PET-OMat-S (machine-learned potential) predicts that CuRhAl in Pmmm has a volume of 16.2 Å³ per atom.